Computed values

## gas-phase ion-pair formation e⁻ + SnCl3(NEtMe) → SnCl2(NEtMe)⁺ + Cl⁻ + e⁻
PBE0-D3(BJ)//ωB97X-D3(BJ) results
remark: not checked against measurements
thermochemical threshold energy at 0 K: 7.59 eV

## the gas-phase dissociative electron attachment e⁻ + ZnHEt → ZnEt⁻ + H
B2GP-PLYP-D3(BJ)//ωB97X-D3(BJ) results
remark: not checked against measurements
thermochemical threshold energy at 0 K: 2.48 eV

## CBrI2⁺ + I + 2e⁻ channel in electron ionization of gaseous CBrI3
r2SCAN-D4//ωB97X-D3(BJ) results
thermochemical threshold energy at 0 K: 8.90 eV

## the gas-phase dissociative electron attachment e⁻ + ScMe2 → ScMe⁻ + CH3
ωB97M-V//ωB97X-D3(BJ) results
remark: not checked against measurements
thermochemical threshold energy at 0 K: 1.97 eV